Computed values

Li₄AgNBr₂ (#166)
functional: r²SCAN+D4
hole mass (harmonic mean over directions): 0.990 m_e